CrTaO4 (I41md)
functional: r2SCAN+U with the gap of HSE06, with independent particles
thin-film extinction coefficient (k) at λ = 248 nm: 0.34
film refractive index at 248 nm: 2.77

Co₃Li₂O₆ (Cc, No. 9)
functional: r2SCAN+U+rVV10
4-phonon to total scattering rate ratio τ_4ph⁻¹/τ_tot⁻¹ for heat-carrying modes (phonon BTE, r2SCAN+U, 300 K): 15.0 %
MFP above which phonons contribute half of κL at room temperature from the Boltzmann transport equation with r²SCAN+U: 15.0 nm
ΔκL/κL on enriching every element to a single isotope (T = 300 K, r2SCAN+U+vdW): 0.69 %